{"compound": "Ta4RhB4", "space_group": "No. 71", "method": "DFT (PBE)", "formation energy from the elements [eV/atom]": -0.74}